- AmFeO$_6$Te [P$\bar{3}$1c]: HSE06 hybrid DFT theoretical direct gap E$_g$^dir 2.78 eV
- CrFe$_3$Ni$_2$O$_{24}$P$_6$ [R3]: r2SCAN+U bandgap pressure coefficient α$_P$ 26.1 meV/GPa, theoretical volume deformation potential of the band gap a$_V$ -3.71 eV, theoretical V(∂E$_g$^dir/∂V) -3.71 eV, log-log slope of magnetic moment versus volume 0.24, bulk modulus 142 GPa
- C$_{14}$H$_9$N$_3$O$_3$ [P2$_1$]: r2SCAN+rVV10 formation energy per atom -0.04 eV/atom
- Ag$_2$K$_2$S$_4$Si [Fddd]: r2SCAN meta-GGA formation energy per atom -0.92 eV/atom
- Ca3Ga4Ge2 [P-62m]: r2SCAN meta-GGA electronic density of states at the Fermi level N(E$_F$) 0.36 per eV per atom
- AuCl$_2$Cs [R$\bar{3}$m]: r2SCAN+rVV10 NN Au–Cl separation 2.27 Å, NN Cs–Cl separation 3.45 Å
- AlMn$_3$Ru$_4$ [Pmmm]: r2SCAN meta-GGA theoretical band gap 0.00 eV
- Cu4Au3Ga [Immm]: r2SCAN meta-GGA 450 nm reflectance 54 %, 550 nm reflectance 62 %, 633 nm reflectance 74 %, 650 nm reflectance 77 %
- C$_2$Fe$_2$Li$_5$O$_{14}$P$_2$ [P1]: r2SCAN+U mean atomic volume 10.5 Å³/atom
- C$_{12}$H$_{12}$EuNaO$_{12}$ [C222$_1$]: r2SCAN+rVV10 shifted to the HSE06 gap theoretical offset of the absorption onset above the band gap 0.25 eV, E$_{onset}$ (direct absorption, α = 10/μm) 5.71 eV, direct absorption coefficient at 589 nm 0.00 per μm, ideal solar cell efficiency for a 0.5 μm thick absorber with direct absorption only 9.4 %
- SrCaMgSbP [Cmc21]: r2SCAN+rVV10 mean atomic volume 28.3 Å³/atom
- Pd2InSb [P-6m2]: r2SCAN meta-GGA partial DOS of Pd 4d states at E$_F$ per eV and Pd atom 0.31, partial DOS of In 5s states at E$_F$ per eV and In atom 0.073, partial DOS of In 5p states at E$_F$ per eV and In atom 0.33, partial DOS of Sb 5s states at E$_F$ per eV and Sb atom 0.056, partial DOS of Sb 5p states at E$_F$ per eV and Sb atom 0.67
- Dy4FeGa12 [Im-3m]: r2SCAN meta-GGA G-modulus 55.9 GPa, modulus of elasticity 137 GPa, Poisson's ratio ν 0.23, ρ$_{calc}$ 8.27 g/cm³, bulk modulus 84.5 GPa, A^U 0.01
- ClGe$_2$La$_3$ [Immm]: r2SCAN meta-GGA ε$_2$^inter(3 eV) 10, ε$_2$^inter(5 eV) 7.5
- Cr$_5$FeV$_6$ [Immm]: r2SCAN meta-GGA (remark: metallic, and in good metals electrons carry most of the heat) K/G 2.08, compressional wave velocity 5.59 km/s, transverse acoustic velocity 3.03 km/s, average sound velocity 3.38 km/s, Θ$_D$ 432 K, minimum lattice contribution to the thermal conductivity 1.2 W/mK
- CoO$_6$SbSr$_2$ [P2$_1$/c]: r2SCAN+U effective electron mass at 2° to the ab-plane normal 5.4 m_e, effective electron mass in the b direction 24 m_e, m$_e$* at 2° from a 32 m_e